DFT results

formula  space group  case  theory  remark  result
InAlO3  Cmc21  -  r2SCAN+D3(BJ)  -  electron effective mass m* 0.32 m₀
SnGe₄C  No. 8  In on the Ge site (InGe) (next to 1 C), 4.17% In  HSE06  -  density of states within about 0.4 eV of the Fermi energy 0.082 states/eV per atom
Co₃PtPd₂  No. 12  -  HSE06  -  total magnetic moment per atom 1.24 μB per atom
SrY4In5  P4/mmm  (101) surface, 11.1 Å film  r2SCAN+SOC  doubtful  density of states within about 0.2 eV of the Fermi energy 0.738 states/eV per atom